Compound & Space group & System & Functional & Remark & Formation energy [eV/atom] & expt. \\
\hline
MnPdCoNi5 & Pmm2 & - & r2SCAN meta-GGA & doubtful: it includes the strain energy of another functional's geometry & -0.05 & - \\
In$_{2}$PBi & P3m1, #156 & - & MACE-MPA-0 (machine-learned potential) & - & -0.04 & - \\
TeMoO$_{6}$ & P2$_{1}$/m, #11 & - & DFT-LDA & doubtful: it includes the strain energy of another functional's geometry & -1.54 & - \\
NbMnO$_{4}$ & Cmmm, #65 & - & r2SCAN meta-GGA & not the ground state; doubtful: it includes the strain energy of another functional's geometry & -2.46 & - \\
GaPO$_{4}$ & I-4, #82 & - & DFT (PBEsol) & - & -2.21 & GaPO4 (trigonal, P3121): formation enthalpy -1413 kJ/mol \\
Cs2AgSbCl6 & P4/mmm & - & DFT (PBE) & - & -1.30 & - \\
GaGeSbSe$_{4}$ & I-4m2, #119 & - & r2SCAN+rVV10 & doubtful: it includes the strain energy of another functional's geometry & -0.21 & - \\
Mo6PtAl & P-4m2 & - & LAK & doubtful: it includes the strain energy of another functional's geometry & -0.13 & - \\
MoTiN$_{2}$ & P-3m1, #164 & - & DFT (PBE) & - & -1.04 & - \\
MoWSe4 & P-6m2 & - & MS2 & doubtful: it includes the strain energy of another functional's geometry & -0.62 & - \\
NbTaCN & Pmm2, #25 & - & DFT (PBEsol) & doubtful: it includes the strain energy of another functional's geometry & -0.95 & - \\
TiCrCuTe$_{4}$ & Ima2, #46 & - & DFT (PBE) & doubtful: it includes the strain energy of another functional's geometry & -0.36 & - \\
Cd3Ga2O6 & R3m & - & DFT (PBE) & - & -1.40 & - \\
Sc$_{3}$GaO$_{6}$ & R3, #146 & - & r2SCAN meta-GGA & - & -3.37 & - \\
RbCsCl$_{2}$ & P4/mmm, #123 & - & PBE+D3(BJ) & - & -2.08 & - \\
Mn4NiZn5 & Cmmm & - & PET-OMat-S (machine-learned potential) & - & 0.00 & - \\
W$_{2}$Sn$_{2}$S$_{4}$Te$_{3}$Se & - & 2D sheet & DFT-LDA & doubtful: it includes the strain energy of another functional's geometry & -0.18 & - \\
Sn$_{2}$TiTe$_{6}$ & P-3m1, #164 & - & PBE+rVV10L & - & -0.27 & - \\
Ni$_{2}$MnCl$_{6}$ & - & 2D sheet & SCAN & doubtful: it includes the strain energy of another functional's geometry & -1.27 & - \\
Hf5CN4 & R-3m & - & DFT (PBEsol) & - & -1.98 & - \\
Co$_{3}$Nb$_{2}$Ge & P6$_{3}$/mmc, #194 & - & DFT (PBE) & - & -0.31 & - \\
TiY$_{3}$O$_{6}$ & P-62m, #189 & - & DFT (PBEsol) & - & -3.27 & - \\
TiPbSr$_{2}$O$_{6}$ & P4mm, #99 & - & SevenNet-0 (machine-learned potential) & doubtful: it relaxed to a cell whose proportions differ from the given one's by over 8% & -2.42 & - \\
Li2CdGeO4 & C2/m & - & SevenNet-l3i5 (machine-learned potential) & - & -1.64 & - \\